Calculated properties

formula, symmetry, case, theory, lattice constant a [Å], lattice constant c [Å], mean distance from the doped site to its 3 nearest neighbours [Å], change in volume per atom [%]
Mo2STe3, P3m1, "P substituting for S (site 2 of 2), 1 in 6", r2SCAN+rVV10, 3.453, 27.28, 2.432, -0.099